A Ga atom (bonded to 4 O; 3.33 Å from the defect) at interstitial H (charge -1; as H on metal; nearest metals Ga at 1.5 Å, Ga at 2.5 Å, Zn at 2.8 Å, Ga at 3.3 Å and Ga at 3.4 Å) in low-density a-InGaZnO₄ (ρ = 5.53 g/cm³) was studied in DFT-r2SCAN (remark: not checked against measurements; a learned potential made the glass; usually not the lowest form at this charge; includes a lasting rearrangement of the glass; without the cell's charged background, about 0.2 eV higher per unit of positive charge; with the core hole its sign may differ), where its initial-state Ga 1s binding energy relative to the average for gallium in the defect-free film equals -0.05 eV and its initial-state chemical shift of the Ga 1s XPS binding energy from the same atom's defect-free value equals -0.02 eV. Within HSE06-D3(BJ)//r²SCAN+rVV10, the reaction Mo(CO)6 → Mo(CO)5* + CO at a full inhibitor layer of benzotriazole (bound by benzotriazole + OH* → C6H4N3* + H2O; 2.1 per nm²), less one molecule per cell, on amorphous SiO2 with 4.1 OH per nm² (1.45 nm² cell) (remark: not checked against measurements; one patch of a glass that a learned potential made; the reference layer relaxed to a lower form; the slab has a lower form) is found to have a TS energy relative to separated reactants of 0.70 eV, an activation barrier from the adsorbed state of 1.36 eV, an inhibitor-induced shift in transition-state energy (inhibited minus uninhibited surface, each at its best site) of 0.45 eV, a final-state energy with products adsorbed, relative to reactants at infinite separation of 0.08 eV and an energy of the separated products relative to the separated reactants of 0.37 eV.